Calculated properties

Within r2SCAN, PtPdLa3Ge4 (space group Cm, No. 8) is found to have a mean separation ⟨d⟩ between platinum and its 3 closest neighbors of 2.473 angstrom and a mean separation ⟨d⟩ between palladium and its 3 closest neighbors of 2.474 angstrom.